Calculated properties

| Formula | Symmetry | Case | Theory | Remark | Result |
|---|---|---|---|---|---|
| Y2Pd2In | #127 | fixed Np2Pd2In cell | HSE06 | - | DOS within ~0.2 eV of E_F 0.424 states/eV per atom |
| Ni3Au | #194 | fixed Ni3In cell | mBEEF | - | DOS within ~0.2 eV of E_F 1.105 states/eV per atom; spin polarization near E_F -70.86 %; maximum spin magnetic moment on a single atom 0.742 μB |
| ordered SnSe0.5Te0.5 | #31 | fixed Ge2SeTe cell | r2SCAN | - | DOS within ~0.2 eV of E_F 0.047 states/eV per atom |
| TaMo7 | #123 | uniaxial [110] strain of -0.8% | MS-PBEl | doubtful | DOS within ~0.2 eV of E_F 0.495 states/eV per atom |